Task: estimate the PBEsol result for CaCuCl4 (I4/mcm).
Answer: magnetization M 0.14 μB/atom